First-principles data

hybrid DFT (HSE06) run on zinc blende GeSi (F4̄3m, No. 216), Hf_{Ge} finished: nearest-neighbour distance dNN of Hf (neighbour: Si), charge 0 = 2.52 angstrom, off-centre displacement of the Hf atom at charge 0 = 0.91 angstrom
DD-RSH-CAM run on zinc blende silicon carbide, Hf_{C} finished: nearest-neighbour distance dNN of Hf (neighbour: Si), charge +4 = 2.39 angstrom, off-centre displacement of the Hf atom at charge +4 = 1.10 angstrom, nearest-neighbour distance dNN of Hf (neighbour: C), charge +3 = 2.15 angstrom, off-centre displacement of the Hf atom at charge +3 = 1.29 angstrom, nearest-neighbour distance dNN of Hf (neighbour: C), charge +2 = 2.16 angstrom, off-centre displacement of the Hf atom at charge +2 = 1.30 angstrom